Calculated properties

Hf2BaCaO6 (Amm2); PBEsol; electron effective mass 0.60 m_e
NbPb2ScO6 (Pmm2); r2SCAN (remark: doubtful); electron effective mass 0.97 m_e
MoW2O9 (Cmmm); PBE (remark: doubtful: the gap is so narrow that the bands may be inverted); electron effective mass 0.24 m_e
Hf2SrPbO6 (Fm-3m); PBEsol; electron effective mass 0.36 m_e
Al2S2Se (P-3m1); LDA (remark: doubtful: the gap is so narrow that the bands may be inverted); electron effective mass 0.22 m_e
GeSiO4 (F-43m); LDA; electron effective mass 0.53 m_e
PbHgS2 (P3m1); LDA; electron effective mass 0.19 m_e
Al2GaYO6 (R32); AM05; electron effective mass 0.36 m_e
CdH2O2 (P-3m1); LDA; electron effective mass 0.30 m_e
SnZn2SiO6 (R3); optB88-vdW; electron effective mass 0.24 m_e
monoclinic sodium hydroxide, ε_biax = +2.25% in the (010) plane; r2SCAN; electron effective mass 0.49 m_e
PZT 50/50 (P4/mmm), external pressure of 2.5 GPa; LAK (remark: doubtful); electron effective mass 0.86 m_e
HAlO2 (Pnma), at the lattice parameters of HGaO2; PBEsol; electron effective mass 0.36 m_e
Ga2PAs (P-4m2); PBE; electron effective mass 0.05 m_e
SiGe (P3m1), shear strain of +0.75% between the [1-100] and [0001] directions; GFN1-xTB (tight binding) (remark: doubtful); electron effective mass 0.33 m_e
HfSi3O8 (C2/m); rSCAN; electron effective mass 0.97 m_e